compound  space group  case  functional  remark  result
Ru3CoNiAl5(110) surface  P4mm  4.2 Å film  LDA  -  electronic density of states near the Fermi level (within about 0.2 eV) 1.148 states/eV per atom; electron spin polarization in an energy window around EF -19.84 %; largest local spin magnetic moment μ_spin 0.872 Bohr magnetons
Y2SbTe  P4/mmm  (110) surface, 15.3 Å film  r2SCAN+SOC  doubtful  electronic density of states near the Fermi level (within about 0.2 eV) 0.413 states/eV per atom
Co5Si(110) surface  P4/mmm  7.3 Å film  HSE06  doubtful: the cells may be in different spin or electronic states, so their differences needn't come from the stated change  electronic density of states near the Fermi level (within about 0.2 eV) 0.207 states/eV per atom; electron spin polarization in an energy window around EF 23.44 %; largest local spin magnetic moment μ_spin 2.252 Bohr magnetons
MoSn5(100) surface  I4/mcm  3.6 Å film  HSE06  -  electronic density of states near the Fermi level (within about 0.2 eV) 0.641 states/eV per atom
TiTa2Ru4Al(110) surface  P4/mmm  6.6 Å film  PBEsol  -  electronic density of states near the Fermi level (within about 0.2 eV) 0.707 states/eV per atom
Au6CuIn2(110) surface  P4_2/mnm  12.5 Å film  AM05  -  electronic density of states near the Fermi level (within about 0.2 eV) 0.327 states/eV per atom
CrAl3  -  film with its surfaces parallel to the (0001) planes, about 9 Å thick, with Zn for the outermost Al  MS0  -  electronic density of states near the Fermi level (within about 0.2 eV) 0.363 states/eV per atom; electron spin polarization in an energy window around EF 14.13 %; largest local spin magnetic moment μ_spin 3.806 Bohr magnetons
Sc3RhCu2  -  (10-10) film, about 8 Å thick ({211} on the underlying cubic axes), with Au for the outermost Cu  HISS+SOC  -  electronic density of states near the Fermi level (within about 0.2 eV) 0.555 states/eV per atom
bct tin(001) surface  I4/mmm  21.9 Å film  r2SCAN  -  electronic density of states near the Fermi level (within about 0.2 eV) 0.524 states/eV per atom
SrCaAuAg  -  film with its surfaces parallel to the (110) planes, about 8 Å thick, with Hg for the outermost Ag  r2SCAN  -  electronic density of states near the Fermi level (within about 0.2 eV) 0.798 states/eV per atom
BaSrCuGe  R3m  -  optB88-vdW  -  electronic density of states near the Fermi level (within about 0.2 eV) 0.784 states/eV per atom; Fermi-surface average of vF 2.743 10⁵ m/s
Zr3Ti3SiAs2  P-62m  -  HSE06  -  electronic density of states near the Fermi level (within about 0.2 eV) 0.272 states/eV per atom
WIr2In(110) surface  P4/mmm  4.0 Å film  r2SCAN  -  electronic density of states near the Fermi level (within about 0.2 eV) 0.842 states/eV per atom
ScAgCuIn(110) surface  F-43m  13.8 Å film  HSE12  -  electronic density of states near the Fermi level (within about 0.2 eV) 0.340 states/eV per atom
Ca3Pd  -  film with its surfaces parallel to the (010) planes, about 10 Å thick, with Ba for the outermost Ca  r2SCAN  -  electronic density of states near the Fermi level (within about 0.2 eV) 0.825 states/eV per atom
Sr3Al2Ge2  -  film with its surfaces parallel to the (010) planes, about 7 Å thick, with Sn for the outermost Al  r2SCAN  -  electronic density of states near the Fermi level (within about 0.2 eV) 0.751 states/eV per atom
Fe3B2(101) surface  P4/mbm  7.5 Å film  LDA  -  electronic density of states near the Fermi level (within about 0.2 eV) 0.836 states/eV per atom; electron spin polarization in an energy window around EF -28.93 %; largest local spin magnetic moment μ_spin 2.349 Bohr magnetons
Zr4VN4(110) surface  I4/m  9.8 Å film  r2SCAN+rVV10  -  electronic density of states near the Fermi level (within about 0.2 eV) 0.410 states/eV per atom
Ni2AgIn2  -  film with its surfaces parallel to the (0001) planes, about 10 Å thick (on the ordered crystal's own axes), with Al for the outermost In  HSE06  -  electronic density of states near the Fermi level (within about 0.2 eV) 0.414 states/eV per atom
Ba2AgCu(11-20) surface  R3m  6.9 Å film  r2SCAN  -  electronic density of states near the Fermi level (within about 0.2 eV) 0.718 states/eV per atom
ZrTa2C(100) surface  Cmmm  4.8 Å film  MGGAC  -  electronic density of states near the Fermi level (within about 0.2 eV) 0.732 states/eV per atom
CrNi2  I4/mmm  -  BLYP  -  electronic density of states near the Fermi level (within about 0.2 eV) 1.122 states/eV per atom; Fermi-surface average of vF 2.949 10⁵ m/s
TaPd(110) surface  P4/mmm  7.9 Å film  HSE06  -  electronic density of states near the Fermi level (within about 0.2 eV) 0.855 states/eV per atom
RuCuGa2(110) surface  P4/mmm  6.6 Å film  LDA (VWN)  -  electronic density of states near the Fermi level (within about 0.2 eV) 0.434 states/eV per atom